DFT results

- regular Si-Si bond near the interface of SiO2 on relaxed Si0.5Ge0.5(001), 0.7 Å into the Si0.5Ge0.5 from interface 2, total charge 0, reaction: Si-Si + H2O → Si-OH + H-Si: r²SCAN+rVV10 (remark: one path at one site in one model; not checked against measurements) IS energy referenced to the separated reactants, neutral site and gas-phase H2O -0.15 eV, transition-state energy relative to the isolated neutral site and gas-phase H2O 1.60 eV, energy of the reaction-path end point relative to the neutral site and H2O at infinite separation 0.06 eV
- amorphous In-Ga-Zn-O (In:Ga:Zn = 3:1:1), O atom (neighbours Ga at 1.90 Å (which has 5 O), In at 2.01 Å (4 O), In at 2.03 Å (5 O); 2.67 Å from the defect) at an O vacancy (charge 0; the missing O was bonded to 4 In; nearest metals In at 1.9 Å, In at 2.3 Å, In at 2.6 Å, In at 2.6 Å and In at 2.8 Å), 1 eV broadening, energy scale calibrated to ZnO's measured peak: LAK with a full core hole on r²SCAN geometries (remark: such values missed their lab check; a learned potential made the glass; it may ionize in a larger cell) energy position of peak 5 of 5 in the O K-edge X-ray absorption near-edge structure 545.8 eV
- gas-phase protolysis MnCp2 + CH3C(O)OH → Mn(CH3C(O)O)Cp + CpH: PW6B95-D3(BJ)//ωB97X-D3(BJ) (remark: the same calculation in ωB97M-V missed its lab check on activation energies; a ground state's spin is unsure) activation enthalpy at 298 K (from separated reactants, sextet path) 1.0 kJ/mol
- tetragonal (P42/nmc) ZrO2 with K on 6.25% of the cation sites and compensating vacancies on 4.69% of the O sites, stress-free, one quasi-random Zr30K2O61 cell: HSE06 on r²SCAN+rVV10 geometries (remark: not checked against measurements; the tetragonal cell is distorted, and is tetragonal only on average; nearer to cubic than to tetragonal) calculated band gap (counting any defect levels) 5.3 eV
- alpha-Ge, (P_Ge + P_Ge) complex, net spin 0 μB at charge +2 and 1 μB at charge +1: HSE06 hybrid DFT (remark: the pair isn't bound at some charges) (2+/+) charge transition level above the VBM 0.22 eV, (2+/+) charge transition level below the CBM 0.57 eV
- Mg at the Mo(110)/TaN(0001) coincidence interface with N-terminated WC-type TaN, one solute atom per 1.05 nm², matched at 15:14 surface cells, rotated by 0.4°, TaN strained by 1.4% and -0.7%: DFT (PBEsol) (remark: not checked against measurements; an idealized interface, with no sites tried inside the TaN) E_seg at the most favorable segregation site, relative to a substitutional site in bulk Mo (negative if bound) -0.92 eV
- an extra Pt atom in amorphous Ru46W28N26, relaxed from the largest voids, mean over sites: r2SCAN meta-GGA (remark: not checked against measurements; a learned potential made the glass; an estimate, as the glass settled further at some sites) heat of solution relative to bulk Pt 0.49 eV
- Si2CN4 in Aea2, point defect Zr_Si: HSE06 hybrid DFT (remark: this charge state isn't settled) nearest-neighbour Zr–N distance, charge state 0 2.02 Å, Δr(Zr) from the lattice site, q = 0 0.33 Å, nearest-neighbour Zr–N distance, charge state -2 2.09 Å, Δr(Zr) from the lattice site, q = -2 0.69 Å